Computed values

* one Mg atom filling a monovacancy 0.7 Å beneath the Mo(111) surface: rev-vdW-DF2 Mg height above the topmost atoms of the clean surface -0.39 Å, Mg offset from the lattice site 0.34 Å, Mg–Mo nearest-neighbour distance 2.80 Å, AIM atomic charge q_Mg 1.30 e, largest host-lattice atomic displacement u_max 0.20 Å
* Mg_Co defect 3.8 Å beneath the Co/Si-terminated (110) surface of CoSi2: rev-vdW-DF2 Mg height above the topmost atoms of the clean surface -3.32 Å, Mg offset from the lattice site 0.48 Å, Mg–Si nearest-neighbour distance 2.59 Å, AIM atomic charge q_Mg 1.44 e, largest host-lattice atomic displacement u_max 0.71 Å